Crystal; Space group; Method; Result
cubic Nb3Mo13; Pm-3m; r2SCAN; "electrons per atom (filled shells, Nb 4d) 4.2; band centre from the Fermi level (filled shells, Nb 4d) -2.54 eV; electrons per atom (filled shells, Mo 4d) 5.2; band centre from the Fermi level (filled shells, Mo 4d) -2.65 eV"
orthorhombic CaRuIn4; Pmma; r2SCAN; "electrons per atom (filled shells, Ru 4d) 7.6; band centre from the Fermi level (filled shells, Ru 4d) -1.70 eV; electrons per atom (filled shells, In 5s) 1.1; band centre from the Fermi level (filled shells, In 5s) -5.45 eV; electrons per atom (filled shells, In 5p) 2.1; band centre from the Fermi level (filled shells, In 5p) -2.84 eV"
orthorhombic CrPd2Si3; Pmc2_1; r2SCAN; "electrons per atom (filled shells, Cr 3d) 5.5; band centre from the Fermi level (filled shells, Cr 3d) -2.33 eV; electrons per atom (filled shells, Pd 4d) 9.2; band centre from the Fermi level (filled shells, Pd 4d) -4.40 eV; electrons per atom (filled shells, Si 3p) 2.7; band centre from the Fermi level (filled shells, Si 3p) -4.47 eV"
orthorhombic Y4AgSe3; Cmmm; r2SCAN; "electrons per atom (filled shells, Ag 4d) 9.7; band centre from the Fermi level (filled shells, Ag 4d) -5.58 eV; electrons per atom (filled shells, Y 4d) 2.2; band centre from the Fermi level (filled shells, Y 4d) -2.91 eV; electrons per atom (filled shells, Se 4p) 4.6; band centre from the Fermi level (filled shells, Se 4p) -4.86 eV"
CaLaRhPt; Amm2; r2SCAN; "electrons per atom (filled shells, Pt 5d) 9.3; band centre from the Fermi level (filled shells, Pt 5d) -2.86 eV"
Na2TlCrBr6; R3; r²SCAN+U+rVV10; "electrons per atom (filled shells, Tl 6s) 1.9; band centre from the valence band top (filled shells, Tl 6s) -3.44 eV; electrons per atom (filled shells, Tl 6p) 0.9; electrons per atom (filled shells, Cr 3d) 4.5; band centre from the valence band top (filled shells, Cr 3d) -2.39 eV; electrons per atom (filled shells, Br 4p) 5.5"
Lu3Ru; Pnma; r2SCAN; "electrons per atom (filled shells, Lu 5d) 2.0; band centre from the Fermi level (filled shells, Lu 5d) -1.89 eV; electrons per atom (filled shells, Lu 4f) 14; band centre from the Fermi level (filled shells, Lu 4f) -4.92 eV; electrons per atom (filled shells, Ru 4d) 7.6; band centre from the Fermi level (filled shells, Ru 4d) -2.22 eV"
monoclinic K2ThGeTe4; P2/m; r²SCAN+rVV10; "electrons per atom (filled shells, K 3p) 6.0; band centre from the valence band top (filled shells, K 3p) -13.78 eV; electrons per atom (filled shells, Th 6d) 2.4; electrons per atom (filled shells, Th 5f) 0.6; band centre from the valence band top (filled shells, Th 5f) -1.00 eV; electrons per atom (filled shells, Ge 4s) 1.9"